{"compound": "orthorhombic F7 Zn3", "space_group": "Cmmm", "method": "r2SCAN+rVV10", "calculated band gap [eV]": 0.0}
{"compound": "tetragonal Ba1 Pb2 Sb1", "space_group": "P4/mmm", "method": "r2SCAN+rVV10", "calculated band gap [eV]": 0.0}